Computed values

Formula	Symmetry	Theory	Remark	net spin moment [μB/atom]	experiment
rutile chromium(IV) oxide	-	rev-vdW-DF2	-	0.7	saturation moment per atom 0.667 μB (0 K)
Cu2NiSn	Fm-3m	r²SCAN0	-	0.0	-
cubic cobalt diselenide	Pa-3, cubic	rev-vdW-DF2	-	0.0	-
CdI2-type cobalt diiodide	-	revTPSS	it relaxed far from the starting structure; in its own antiferromagnetic order	0.0	-
tetragonal Nb5Ge3	-	GGA-PBEsol	-	0.0	-
Rh2Si	Pnma	HSE06	-	0.0	-
Fe2SiO4	Pnma	AM05	in its own antiferromagnetic order	0.0	-
AlB2-type chromium diboride	-	BEEF-vdW	in its own antiferromagnetic order	0.0	-
tetragonal Mo5Si3	I4/mcm	r²SCAN	-	0.0	-
α-iron sesquioxide	R-3c, rhombohedral	optB88-vdW	in its own antiferromagnetic order	0.0	saturation moment per atom 0.002 μB (α (hematite), in a saturating field, along perpendicular to [111], weak ferromagnetic moment of canted antiferromagnet)
C15 Fe2Y	Fd-3m, cubic	GGA-PBEsol	-	0.9	saturation moment per atom 0.967 μB (cubic, magnetization)
C14 Laves phase NbFe2	P63/mmc	HSEsol	-	1.6	-
A15 IrCr3	-	vdW-DF3-opt2	in its own antiferromagnetic order	0.0	-
ilmenite-type cobalt metatitanate	-	r²SCAN+D4	in its own antiferromagnetic order	0.0	-
EuLi2GeS4	I-42m, tetragonal	HSE06	in its own antiferromagnetic order	0.0	-
B20 iron monogermanide	P2_13, cubic	vdW-DF-cx	-	0.5	saturation moment per atom 0.5 μB (B20, bulk, field-saturated helimagnet)